First-principles data

r2SCAN+rVV10 predicts that monoclinic PaInO4 [P2/c] has an energy of formation of -3.1 eV/atom.